{"compound": "alpha-dilithium oxide", "system": "substitutional Se on the Li site (Se_Li), 1 of 16 replaced", "method": "LDA", "remark": "doubtful: the moment doesn't fit the electron count, so bands are partly filled on this k-mesh", "total spin moment per cell [μ_B]": 0.875, "largest single-site spin moment (m_max) [μ_B]": 0.216}
{"compound": "ordered Sn1.5Si1.5N4", "space_group": "C2, monoclinic", "system": "substitutional Ga on the Si site (Ga_Si) (site 2 of 2), 1 of 6 replaced", "method": "r2SCAN+rVV10", "total spin moment per cell [μ_B]": 1, "largest single-site spin moment (m_max) [μ_B]": 0.130}
{"compound": "Ga2BN3", "space_group": "Imm2, orthorhombic", "system": "neutral N vacancy defect (Vac_N) (next to 1 B), supercell of 30 atoms", "method": "TASK", "total spin moment per cell [μ_B]": 1, "largest single-site spin moment (m_max) [μ_B]": 0.258}
{"compound": "γ-cupric molybdate", "system": "substitutional Li on the Cu site (Li_Cu) (site 1 of 3), 1 of 6 replaced", "method": "PBEsol", "total spin moment per cell [μ_B]": 2, "largest single-site spin moment (m_max) [μ_B]": 0.574}
{"compound": "Ga3Co4Ge", "space_group": "R3, rhombohedral", "system": "substitutional Si on the Ge site (Si_Ge), 1 of 4 replaced", "method": "PBEsol", "remark": "doubtful: two programs disagree under PBEsol", "total spin moment per cell [μ_B]": 6.597}
{"compound": "ReO3-type tungstic oxide", "system": "substitutional Ni on the W site (Ni_W), 1 of 8 replaced", "method": "PBEsol+SOC", "remark": "doubtful: the moment doesn't fit the electron count, so bands are partly filled on this k-mesh", "total spin moment per cell [μ_B]": 1.333, "largest single-site spin moment (m_max) [μ_B]": 0.316, "magnitude of the largest atomic orbital magnetic moment [μ_B]": 0.034}
{"compound": "Cs2TeO2F4", "space_group": "C2/m", "system": "N substituting for O, 1 in 8", "method": "PBEsol", "total spin moment per cell [μ_B]": 1, "largest single-site spin moment (m_max) [μ_B]": 0.711}
{"compound": "Al2Pu", "space_group": "Fd-3m, cubic", "system": "neutral Al on the Pu site (Al_Pu), supercell of 24 atoms", "method": "r2SCAN", "remark": "doubtful: the moment doesn't fit the electron count, so bands are partly filled on this k-mesh", "total spin moment per cell [μ_B]": 6.47, "largest single-site spin moment (m_max) [μ_B]": 5.148}
{"compound": "ilmenite-type ZnSnO3", "space_group": "R-3", "system": "Cr substituting for Sn, 1 in 8", "method": "r2SCAN+rVV10", "total spin moment per cell [μ_B]": 2, "largest single-site spin moment (m_max) [μ_B]": 1.781}
{"compound": "CuY3SiSe7", "space_group": "P63, hexagonal", "system": "substitutional I on the Se site (I_Se) (site 2 of 3), 1 of 14 replaced", "method": "PBEsol+U", "remark": "doubtful", "total spin moment per cell [μ_B]": 0.373, "largest single-site spin moment (m_max) [μ_B]": 0.072}
{"compound": "MnK6Te4", "space_group": "P63mc, hexagonal", "system": "neutral Te vacancy defect (Vac_Te) (8-fold site), supercell of 44 atoms", "method": "r2SCAN+rVV10", "total spin moment per cell [μ_B]": 20, "largest single-site spin moment (m_max) [μ_B]": 4.520}
{"compound": "InAgMg2S4", "space_group": "I-42m, tetragonal", "system": "substitutional Ga on the Mg site (Ga_Mg), 1 of 10 replaced", "method": "PBEsol", "remark": "doubtful: the moment doesn't fit the electron count, so bands are partly filled on this k-mesh", "total spin moment per cell [μ_B]": 0.749, "largest single-site spin moment (m_max) [μ_B]": 0.122}
{"compound": "YS2 (yttrium disulfide)", "space_group": "C2/m, monoclinic", "system": "substitutional Zr on the Y site (Zr_Y), 1 of 8 replaced", "method": "r2SCAN+D3(BJ)-ATM", "total spin moment per cell [μ_B]": 1, "largest single-site spin moment (m_max) [μ_B]": 0.459}
{"compound": "SiN2", "space_group": "Pa-3", "system": "Co substituting for Si, 1 in 16", "method": "PBEsol+SOC", "total spin moment per cell [μ_B]": 0.996, "largest single-site spin moment (m_max) [μ_B]": 0.643, "magnitude of the largest atomic orbital magnetic moment [μ_B]": 0.003}
{"compound": "Ag2FeGeSe4", "space_group": "Pm", "system": "Al substituting for Ge, 1 in 4", "method": "LDA", "remark": "doubtful", "total spin moment per cell [μ_B]": 0.031, "largest single-site spin moment (m_max) [μ_B]": 3.365}
{"compound": "monoclinic digallium trisulfide", "system": "substitutional Bi on the S site (Bi_S) (site 2 of 3), 1 of 18 replaced", "method": "vdW-DF2", "remark": "doubtful", "total spin moment per cell [μ_B]": 0.333, "largest single-site spin moment (m_max) [μ_B]": 0.219}